Computed values

| Crystal | Symmetry | System | Theory | Remark | Calculated electronic band gap [eV] | lab value |
|---|---|---|---|---|---|---|
| RbAgHgTe2 | I-4m2 | - | HSE06 | - | 0.87 | - |
| Cu6IrNi | #123 | biaxial ε_∥ = +2%, (001) plane | SOGGA | - | 0.00 | - |
| MnCu4In3 | P3m1 | - | PBEsol | - | 0.00 | - |
| Al2CrGe | #139 | sheared by +3.6% between the [100] and [001] axes | MS-B86bl | - | 0.00 | - |
| BiIn2LaSe4 | #10 | - | PBE0 | - | 1.01 | - |
| Mg2Ge | Pnma | +1.6% biaxial strain in the (001) plane | HSE06 | - | 0.00 | unstrained Mg2Ge (Fm-3m): band gap = 0.57 eV (0 K, indirect) |
| C7H9NO2S | #1 | - | GW (G0W0@PBE) | - | 6.50 | - |
| Sr2In | P-62m | - | HSE12 | - | 0.00 | - |
| Fe2Rh5Pt | I4/mmm | +1.5% biaxial strain in the (001) plane | PBEsol | - | 0.00 | - |
| C4H6N2S2Sn | #59 | under an applied pressure of 1 GPa | r²SCAN+rVV10+SOC | - | 4.05 | - |
| InSiTe3 | #162 | - | HSE06+D3 | - | 1.04 | - |
| ClO3RbU | #11 | +2% uniaxial strain parallel to [100] | SOGGA11-X | - | 6.24 | - |
| Fe2Pt | #164 | under an applied pressure of 20 GPa | HSE06 | - | 0.00 | - |
| Ca2Sb2Zn | #12 | biaxial ε_∥ = +1%, (010) plane | r²SCAN+SOC | doubtful: the gap is so narrow that the bands may be crossed or inverted | 0.14 | - |
| decane (C10H22) | #2 | under an applied pressure of 1.5 GPa | r²SCAN+D3(BJ) | - | 7.14 | - |
| In4NSb3 | #160 | under an applied pressure of 3 GPa | HSE06 | - | 0.00 | - |
| brookite titanium(IV) oxide | - | biaxial ε_∥ = -0.75%, (001) plane | PBEsol | - | 2.31 | unstrained TiO2 (brookite, Pbca): band gap = 3.0 eV |
| GaAl2Bi3 | P3m1 | on the lattice of GaAl2Sb3 | HSE12 | - | 0.40 | - |
| Ag2AsS3SeZn | #1 | - | r2SCAN | doubtful: the cells may differ in a second way, such as a distortion that only some of them made, so their differences needn't come from the stated change | 0.00 | - |
| zirconium disulphide (ZrS2) | #186 | - | HSE06+D3 | - | 1.94 | ZrS2 (phase not stated): band gap = 1.7 eV (bulk) |
| Bi4SiTe7 | #164 | biaxial ε_∥ = -0.75%, (0001) plane | LC-ωPBE | - | 4.61 | - |
| CsRbLi2Br4 | Imm2 | +1.2% shear strain between [100] and [010] | DD-PBE0 | - | 6.94 | - |
| C12H18Cd2Cl4N6Te2 | #2 | - | B1WC | - | 2.92 | - |
| SrCaCr2O8 | I-4m2 | - | HSE06 | - | 3.93 | - |